Ni (space group Fm-3m), +0.5% biaxial strain in the (110) plane
functional: SevenNet-0 (machine-learned potential)
strain energy: 0.632 meV per atom
average in-plane stress (σxx + σyy)/2 (tensile > 0): 1.878 GPa

Al1 Au3 (space group I4/mmm)
functional: r²SCAN+rVV10
remark: doubtful: it includes the strain energy of another functional's geometry
formation energy from the elements: -0.20 eV/atom

LiHTe (space group Pmc21), +2.25% biaxial strain in the (100) plane
functional: MACE-MPA-0 (machine-learned potential)
V/N: 23.8 Å3/atom

Hf2Ti2Al3 (space group P6/mmm)
functional: DFT-LDA
density of states within about 0.2 eV of the Fermi energy: 0.529 states/eV per atom